First-principles data

When B2Si13Sn15 in P1 (middle pair) is calculated with r²SCAN, the shortest distance between the two B atoms is 4.993 Å.